Simulation summary

Within AM05, the (101) surface of PtAu4 in I4/m (6.9 Å film) is found to have a density of states within about 0.2 eV of the Fermi level of 0.333 states/eV per atom.
Within DFT-LDA, NiSe2 in P-3m1, trigonal is found to have a density of states within about 0.2 eV of the Fermi level of 0.464 states/eV per atom and a mean Fermi velocity of 5.563 10⁵ m/s.
Within rMS-RPBEl, the (0 0 1) CrAl12 surface in Im-3, cubic (11.2-Å-thick slab) is found to have a density of states within about 0.2 eV of the Fermi level of 0.418 states/eV per atom.
the (1 1 0) Ag3Cu surface in P4/mmm, tetragonal (6.0-Å-thick slab) was studied in r2SCAN meta-GGA (remark: doubtful), where its density of states within about 0.2 eV of the Fermi level equals 0.392 states/eV per atom.
Within DFT (PBEsol), the (11-20) Nb4B2SnAs surface in P-6m2, hexagonal (6.6-Å-thick slab) is found to have a density of states within about 0.2 eV of the Fermi level of 0.603 states/eV per atom.
Hf2CoNi6 in C2/m was studied in optPBE-vdW, where its density of states within about 0.2 eV of the Fermi level equals 1.011 states/eV per atom, its spin polarisation near the Fermi level equals -11.75 % and its largest spin moment on one atom equals 0.331 μB.
Within DFT (PBEsol), the (1 0 0) Pt4Cu3Al surface in C2/m, monoclinic (9.9-Å-thick slab) is found to have a density of states within about 0.2 eV of the Fermi level of 0.365 states/eV per atom.
Within HSE06 hybrid DFT, the (010) surface of Pd2Bi in Cmc21 (18.2 Å film) is found to have a density of states within about 0.2 eV of the Fermi level of 0.316 states/eV per atom.
the (11-20) Rh3NiGa2 surface in P-3m1, trigonal (4.2-Å-thick slab) was studied in r2SCAN meta-GGA (remark: doubtful), where its density of states within about 0.2 eV of the Fermi level equals 0.679 states/eV per atom.
the (0 0 1) Ti5Ni6Al surface in Immm, orthorhombic (17.9-Å-thick slab) was studied in vdW-DF2, where its density of states within about 0.2 eV of the Fermi level equals 1.199 states/eV per atom.
Within r2SCAN meta-GGA, the (10-10) Ba2Mg6Sn3 surface in P-62m, hexagonal (15.1-Å-thick slab) is found to have a density of states within about 0.2 eV of the Fermi level of 0.319 states/eV per atom.
the (11-20) LaAu2ZnAl2 surface in P-3m1, trigonal (6.6-Å-thick slab) was studied in HSE06 hybrid DFT, where its density of states within about 0.2 eV of the Fermi level equals 0.496 states/eV per atom.
Within DFT (PBEsol), the (11-20) surface of Ca2AgAuAs2 in P-6m2 (6.6 Å film) is found to have a density of states within about 0.2 eV of the Fermi level of 0.172 states/eV per atom.
The (100) surface of TiW2 in I4/mmm (11.0 Å film) was studied in DFT (PBEsol), where its density of states within about 0.2 eV of the Fermi level equals 1.021 states/eV per atom.
A thin (110)-oriented layer of Fe5CoNi4 (~8 Å slab cut parallel to {310} of the tetragonal parent structure, with Pt occupying the outermost Fe sites) was studied in v2-sregTM, where its density of states within about 0.2 eV of the Fermi level equals 0.816 states/eV per atom, its spin polarisation near the Fermi level equals -59.89 % and its largest spin moment on one atom equals 2.948 μB.
Within r2SCAN meta-GGA, the (0 1 0) Ca2PtP surface in Amm2, orthorhombic (4.3-Å-thick slab) is found to have a density of states within about 0.2 eV of the Fermi level of 0.758 states/eV per atom.
the (0001) hcp Sn surface (5.3-Å-thick slab) was studied in MS0, where its density of states within about 0.2 eV of the Fermi level equals 0.388 states/eV per atom.
the (1 0 0) ordered Ba0.5Ca0.5 surface in P4/nmm, tetragonal (9.3-Å-thick slab) was studied in HISS, where its density of states within about 0.2 eV of the Fermi level equals 1.033 states/eV per atom.
Within HSE06 hybrid DFT, the (1 0 0) Ti2Pd2In surface in P4/mbm, tetragonal (14.7-Å-thick slab) is found to have a density of states within about 0.2 eV of the Fermi level of 0.589 states/eV per atom.
the (0 0 1) Pd2AsSe surface in P21/c, monoclinic (14.2-Å-thick slab) was studied in r2SCAN meta-GGA, where its density of states within about 0.2 eV of the Fermi level equals 0.472 states/eV per atom.
Within r2SCAN+SOC, the (101) surface of TaNb2Mo3 in P4/mmm (9.1 Å film) is found to have a density of states within about 0.2 eV of the Fermi level of 0.828 states/eV per atom.
the (0 0 1) Mo2Pd3 surface in I4/mmm, tetragonal (9.9-Å-thick slab) was studied in vdW-DF3-opt2, where its density of states within about 0.2 eV of the Fermi level equals 0.880 states/eV per atom.
Within DFT (PBEsol), CaRh2Al2 in P4/mbm is found to have a density of states within about 0.2 eV of the Fermi level of 0.305 states/eV per atom, a shear modulus (Hill average) of 55.79 GPa, a Young's modulus (Hill average) of 147.0 GPa, an elastic constant C11 of 234.4 GPa, an elastic constant C12 of 114.1 GPa and an elastic constant C13 of 64.38 GPa.
Within r2SCAN+SOC, MgZr3Pt2PdIn2 in Amm2, orthorhombic is found to have a density of states within about 0.2 eV of the Fermi level of 0.403 states/eV per atom.